Simulation summary

PBEsol gives monoclinic CsVSe$_2$ (space group No. 15) (FM spin arrangement) an enthalpy of formation of -0.93 eV atom⁻¹.
r2SCAN predicts that ScRh2CuB (space group P4/mmm) has an enthalpy of formation of -0.60 eV atom⁻¹.
r2SCAN gives trigonal Mo$_2$CoNi$_2$Si$_4$ (space group No. 156) an enthalpy of formation of -0.06 eV atom⁻¹.
LAK gives rhombohedral ScNiCr$_2$O$_6$ (space group No. 146) (remark: not the ground state; doubtful: it includes the strain energy of another functional's geometry) an enthalpy of formation of -2.50 eV atom⁻¹.
AM05 gives rhombohedral Ag$_4$Sn (space group No. 166) (remark: doubtful: it includes the strain energy of another functional's geometry) an enthalpy of formation of 0.06 eV atom⁻¹.
PBEsol predicts that InGa3Al4P8 (space group R3m) has an enthalpy of formation of -0.45 eV atom⁻¹.
r2SCAN predicts that rhombohedral SnSb$_3$ (space group No. 166) has an enthalpy of formation of 0.01 eV atom⁻¹.
PET-OMAD-S (machine-learned potential) predicts that rhombohedral La$_4$ZnAg$_2$Ga (space group No. 160) (ordered R3m structure with 25% unlike-atom pairs) has an enthalpy of formation of -0.43 eV atom⁻¹.
LDA gives Sc3In2N5 (space group Immm) (remark: doubtful: it includes the strain energy of another functional's geometry) an enthalpy of formation of -1.55 eV atom⁻¹.
HSE06 gives trigonal Co$_9$AuSn$_2$ (space group No. 164) (remark: doubtful) an enthalpy of formation of -0.10 eV atom⁻¹.
HSE06 gives orthorhombic ordered Ba$_{1.5}$Sr$_{0.5}$PbO$_4$ (space group No. 38) an enthalpy of formation of -2.04 eV atom⁻¹.
HSE06 predicts that cubic Li$_3$MgO (space group No. 221) has an enthalpy of formation of -0.74 eV atom⁻¹.